formula, space group, system, functional, remark, result
Ba₂LuWO₆, "Fm-3m, no. 225", -, HSE06 hybrid DFT, -, density of states within about 0.2 eV of the Fermi energy 0.264 states/eV per atom
(10-10) Mn₃Ni surface, "P6₃/mmc, no. 194", thickness t = 4.3 Å, r2SCAN meta-GGA, -, density of states within about 0.2 eV of the Fermi energy 1.057 states/eV per atom
strontium hydride iodide (SrHI), "P4/nmm, no. 129", "2D sheet, number of layers: 2", rev-vdW-DF2, -, computed smallest valence-to-conduction band gap at the same k-point 4.203 eV
(11-20) ScInSe₂ surface, "R-3m, no. 166", thickness t = 7.7 Å, DFT (PBEsol), -, computed band gap Eg 0.79 eV
(110) Y₅Ag surface, "P4/mmm, no. 123", thickness t = 5.0 Å, MS-PBEl, -, density of states within about 0.2 eV of the Fermi energy 1.998 states/eV per atom
(110) Nb₂RhCo surface, "P4/mmm, no. 123", thickness t = 4.0 Å, r2SCAN meta-GGA, -, surface energy σ 2.48 J m⁻²
(100) Ti₂Zn₅Si surface, "Pbam, no. 55", thickness t = 13.7 Å, rev-vdW-DF2, -, vacuum work function 3.55 eV
(001) TiAl₁₂ surface, "Im-3, no. 204", thickness t = 11.4 Å, r2SCAN meta-GGA, -, vacuum work function 4.22 eV
(001) Ca₃Ag₂F₈ surface, "P2/m, no. 10", thickness t = 9.6 Å, DFT-LDA, -, conduction band minimum below the vacuum level 4.18 eV
HgZnTe₂, "I-42d, no. 122", -, PET-OMat-S (machine-learned potential), -, "second-order elastic constant C44 24.30 GPa; Voigt-Reuss-Hill Poisson ratio ν_VRH 0.297; polycrystalline longitudinal sound velocity 3.027 km s⁻¹; speed of sound (shear waves, polycrystal) 1.627 km s⁻¹; Debye temperature from elastic wave velocities 168.7 K"
iron platinum (FePt), "Pmma, no. 51", "neutral vacancy on the iron sublattice, 32-atom supercell, Fe-rich conditions", DFT (PBEsol), -, defect formation enthalpy ΔHf 1.61 eV
CdSnTe₂, "P4/mmm, no. 123", -, rMS-RPBEl, -, density of states within about 0.4 eV of the Fermi energy 0.249 states/eV per atom
Ag5RhCo6Al4, Fmm2, -, PET-OMat-S (machine-learned potential), -, Debye temperature from elastic wave velocities 303.4 K
Ag₂ZnSiS₄, "Pc, no. 7", "indium on the zinc site, on 1 of 4 sublattice sites", HLE16, -, total magnetic moment per cell 0.997 μB; largest local magnetic moment (spin contribution) 0.342 μB
niobia (Nb₂O₅), "P-1, no. 2", "nickel on the niobium site, on 1 of 8 sublattice sites", PBEsol+DMFT, -, maximum PM-phase persistent d-shell moment 0.809 μB; maximum equal-time d-shell moment 1.313 μB
Sn2GeCl8, P21/c, -, HSE06 hybrid DFT, doubtful, effective mass of electrons 2.83 mₑ
ScAg₈, "I4/mmm, no. 139", -, optB88-vdW, -, density of states within about 0.2 eV of the Fermi energy 0.481 states/eV per atom
Sr₂MgPd₄Sb₃, "P-4m2, no. 115", "bismuth on the antimony site (5-fold site), dopant: Bi, 16.7%", optB88-vdW, -, density of states within about 0.4 eV of the Fermi energy 0.445 states/eV per atom
Mo₇WCr, "Fmm2, no. 42", -, HSE06 hybrid DFT, -, volume per atom 15.0 Å³/atom
In₂GeSiO₇, "Cm, no. 8", "tin on the indium site, on 1 of 6 sublattice sites", r2SCAN meta-GGA, -, substitution energy E_sub 1.78 eV
CuHgF₅, "P-1, no. 2", -, LC-ωPBE, -, computed energy of the lowest unoccupied state relative to the highest occupied state 7.195 eV; largest local magnetic moment (spin contribution) 1.224 μB
cobalt monogermanide (CoGe), "Pnma, no. 62", "(001) facet, thickness t = 9.1 Å", r2SCAN meta-GGA, -, mean nearest-neighbour (NN) spacing 2.312 Å; vertical distance between the film's topmost and bottommost nuclei 7.999 Å; minimum atomic pair distance r_min 2.295 Å
ScBiSb2Se6, -, "neutral Sb vacancy (6-fold site) in a sheet, 20-atom cell, from the pure elements", PET-OMAD-S (machine-learned potential), -, defect formation enthalpy ΔHf 2.47 eV
Cu3SbTe4, I-42m, "(100) surface, 15.1 Å film", r2SCAN+rVV10, -, surface energy σ 0.63 J m⁻²
La₆As₂SbBi₂P, "C2/m, no. 12", -, DFT (PBEsol), -, volume per atom 31.1 Å³/atom
barium orthothiosilicate (Ba₂SiS₄), "Ama2, no. 40", "neutral vacancy on the barium sublattice (6-fold site), calculated in a cell of 28 atoms", HSE06 hybrid DFT, -, computed width of the largest electronic gap close to EF 2.957 eV; computed energy of the lowest unoccupied state relative to the highest occupied state 1.258 eV; total magnetic moment per cell 2 μB; largest local magnetic moment (spin contribution) 0.314 μB
(11-20) C40 titanium disilicide surface, -, thickness t = 6.2 Å, vdW-DF2, -, density of states within about 0.2 eV of the Fermi energy 0.723 states/eV per atom
TaMoCuAl₈, "Cm, no. 8", "neutral vacancy on the aluminum sublattice (next to 8 Al, 2 Mo and 2 Ta), calculated in a cell of 33 atoms", DFT (PBEsol), "doubtful: the average over energy may be far from the value at the Fermi level itself, and can even change the other way", density of states within about 0.4 eV of the Fermi energy 0.328 states/eV per atom
ScInAl₂N₄, "P3m1, no. 156", "neutral indium-on-scandium antisite (site 2 of 2), 48-atom supercell, referenced to the pure elements", MACE-MPA-0 (machine-learned potential), -, defect formation enthalpy ΔHf 3.46 eV
Mg₂WRh₃, "P4/mmm, no. 123", "tin on the magnesium site, on 1 of 8 sublattice sites", r2SCAN+SOC, -, density of states within about 0.4 eV of the Fermi energy 0.531 states/eV per atom
(010) La₂IrPd surface, "P2₁/m, no. 11", thickness t = 4.4 Å, DFT (PBEsol), -, surface energy σ 0.95 J m⁻²
Cs2RuCl6, Fm-3m, "(110) surface, 3.6 Å film", PBEsol+SOC, -, largest local magnetic moment (spin contribution) 1.394 μB; max. abs. orbital moment on a single atom 0.421 μB